Computed values

Q: What does r2SCAN give for Nb3Cu2Al4 (space group C2/m, no. 12)?
A: The density of states within about 0.2 eV of the Fermi level is 0.495 states/eV per atom.

Task: estimate the PET-MAD-S 1.6 (machine-learned potential) result for La3Li2Sn2 (space group Immm) (+2.4% biaxial strain in the (001) plane, other dimensions held).
Answer: energy relative to the unstrained cell 11.25 meV/atom and mean in-plane stress, positive in tension 2.431 GPa

Task: estimate the PBEsol result for Ca3Mg (space group Cmcm, no. 63) (+1.5% strain along [001], no Poisson relaxation).
Answer: density of states within about 0.2 eV of the Fermi level 1.290 states/eV per atom

Task: estimate the r2SCAN result for K2NaLaF6 (space group I4/m) (+1.5% biaxial strain in the (001) plane, other dimensions held) (remark: doubtful).
Answer: hole mass (harmonic mean over directions) 4.330 m_e

Task: estimate the PBEsol result for Ir3Co4 (space group R3m, no. 160) (-1% uniaxial strain parallel to [1-100]).
Answer: volume 12 Å³/atom

Task: estimate the r2SCAN result for ZnSc4As4S (space group R3m, no. 160) (-1% uniaxial strain parallel to [11-20]).
Answer: lattice constant c 52.51 Å, density 3.592 g/cm³, mean distance to the nearest neighbour 2.540 Å, shortest distance from As to its first shell of neighbours 2.398 Å, longest distance from As to its first shell of neighbours 2.658 Å and mean transverse strain 0.374 %

Q: What does PET-OMat-S (machine-learned potential) give for WMnPd4 (space group P4/mmm, no. 123) (remark: not the ground state)?
A: The elastic constant C44 is 83.80 GPa, the Poisson's ratio (Hill average) is 0.282, the longitudinal speed of sound in a polycrystal is 4.018 km/s, the transverse speed of sound in a polycrystal is 2.215 km/s and the elastic Debye temperature is 296.8 K.

Q: What does r2SCAN give for C3Si7 (space group Cm, no. 8) (ε_biax = +2.4% in the (001) plane, all other strains zero)?
A: The mean distance to the nearest neighbour is 2.018 Å, the shortest distance from C to its first shell of neighbours is 1.903 Å and the longest distance from C to its first shell of neighbours is 2.054 Å.

Task: estimate the HISS+SOC result for δ′-NbN (space group P63/mmc) (-1.5% uniaxial strain along [11-20]).
Answer: density of states within about 0.2 eV of the Fermi level 0.115 states/eV per atom

Task: estimate the r2SCAN result for HgIn4Sb4Se (space group R3m, no. 160) (at the lattice parameters of HgIn4Sb4S) (remark: doubtful: the gap is so narrow that the bands may be crossed or inverted).
Answer: calculated band gap 0.0 eV

Q: What does N12 give for IrIn6O12 (space group R-3, no. 148) (-0.5% uniaxial strain parallel to [0001])?
A: The energy relative to the unstrained cell is 0.227 meV/atom and the uniaxial stress, positive in tension is -0.948 GPa.

Q: What does PET-OMAD-S (machine-learned potential) give for CsAgO (space group I4/mmm, no. 139)?
A: The elastic constant C44 is 5.91 GPa, the Poisson's ratio (Hill average) is 0.333, the longitudinal speed of sound in a polycrystal is 2.692 km/s, the transverse speed of sound in a polycrystal is 1.347 km/s and the elastic Debye temperature is 151.6 K.